Ga6Al2Se5S3 (P3m1, No. 156), 3 GPa by rev-vdW-DF2 → volume 22 Å^3/atom